Simulation summary

- NbVGe2Sb2 (No. 99), Sb(V)^{0}, pure-element reservoirs, 24-atom supercell: r2SCAN meta-GGA formation energy 4.75 eV
- Hf3Fe8Ga (No. 8), Fe(Hf)^{0} (next to 12 Fe, 3 Ga and 1 Hf), pure-element reservoirs, 36-atom supercell: vdW-DF2 (remark: doubtful: it includes the strain energy of another functional's geometry) formation energy 1.13 eV
- Ta2W3 (No. 166), V(W)^{0} (next to 4 Ta and 4 W), 35-atom supercell, Ta-rich conditions: DFT (PBEsol) formation energy 4.17 eV
- silicon (No. 17), V(Si)^{0} (site 3 of 7), pure-element reservoirs, 72-atom supercell: r2SCAN meta-GGA formation energy 3.89 eV
- Zr3PdNi3As4 (No. 6), V(As)^{0} (next to 2 Ni, 2 Pd and 3 Zr), pure-element reservoirs, 33-atom supercell: r2SCAN meta-GGA formation energy 3.13 eV
- Sc5Ga2N7 (No. 12), V(Ga)^{0}, pure-element reservoirs, 42-atom supercell: mBEEF (remark: doubtful: it includes the strain energy of another functional's geometry) formation energy 5.14 eV
- ThS2 (Fm-3m), neutral Th vacancy, 48-atom cell, S-rich: DFT-LDA (remark: doubtful: it includes the strain energy of another functional's geometry) formation energy 4.90 eV
- Pt3TeS5, V(S)^{0} (site 3 of 5) in a sheet, pure-element reservoirs, 27-atom supercell: DFT (PBEsol) formation energy 2.00 eV
- CoPtNi3Al3 (No. 99), V(Co)^{0}, pure-element reservoirs, 32-atom supercell: SevenNet-0 (machine-learned potential) formation energy 0.98 eV
- Ba2SrAu6 (No. 162), Sr(Ba)^{0}, pure-element reservoirs, 27-atom supercell: DFT-LDA (remark: doubtful: it includes the strain energy of another functional's geometry) formation energy 0.18 eV
- AgCu9 (No. 47), V(Ag)^{0}, 40-atom supercell, Cu-rich conditions: DFT (PBEsol) formation energy 1.21 eV
- PdNiZn5 (No. 123), V(Ni)^{0}, pure-element reservoirs, 28-atom supercell: DFT (PBEsol) formation energy 0.64 eV
- Hf2NbVN4 (No. 8), v(N)^{0} (next to 4 Hf, 1 Nb and 1 V), pure-element reservoirs, 32-atom supercell: r²SCAN+SOC (remark: doubtful: it includes the strain energy of another functional's geometry) formation energy 3.45 eV
- ordered TaSi0.5Ge0.5 (No. 25), Ta(Si)^{0}, pure-element reservoirs, 32-atom supercell: DFT (PBEsol) formation energy 1.19 eV
- La14AlSn (No. 123), He(i)^{0}, pure-element reservoirs, 32-atom supercell: DFT (PBEsol) formation energy 1.41 eV
- In3Ga4AlAs8 (No. 38), Al(In)^{0} (site 1 of 3), pure-element reservoirs, 32-atom supercell: SCAN+rVV10 (remark: doubtful: it includes the strain energy of another functional's geometry) formation energy -0.61 eV
- Nb2AuC (R-3m), neutral Nb vacancy, 28-atom cell, from the pure elements: r²SCAN+SOC (remark: doubtful: it includes the strain energy of another functional's geometry) formation energy 3.48 eV
- Cd4ZnSeTe4 (Cm), neutral Te vacancy (site 2 of 4), 30-atom cell, from the pure elements: optB86b-vdW (remark: doubtful: it includes the strain energy of another functional's geometry) formation energy 2.30 eV
- SrAg2Te2 (No. 139), V(Ag)^{0}, pure-element reservoirs, 25-atom supercell: r2SCAN meta-GGA formation energy 0.56 eV
- Sc5ZrP6 (No. 12), Sc(P)^{0} (site 2 of 2), pure-element reservoirs, 36-atom supercell: PET-OMat-S (machine-learned potential) formation energy 4.97 eV
- Y2ZrZn3 (No. 164), Zr(Zn)^{0} (8-fold site), pure-element reservoirs, 36-atom supercell: HSE06 hybrid DFT (remark: doubtful: it includes the strain energy of another functional's geometry) formation energy 1.93 eV
- Hf3Pt2PdZnIn2 (No. 8), Zn(i)^{0}, pure-element reservoirs, 27-atom supercell: HSE06 hybrid DFT (remark: doubtful: it includes the strain energy of another functional's geometry) formation energy 2.57 eV
- GaAl5PAs5 (No. 146), V(Al)^{0} (site 3 of 3), pure-element reservoirs, 24-atom supercell: SCAN (remark: doubtful: it includes the strain energy of another functional's geometry) formation energy 4.65 eV
- MoIn2SbO8 (Cmmm), neutral O vacancy (next to 1 Mo), 24-atom cell, from the pure elements: r2SCAN meta-GGA (remark: not the ground state) formation energy 4.46 eV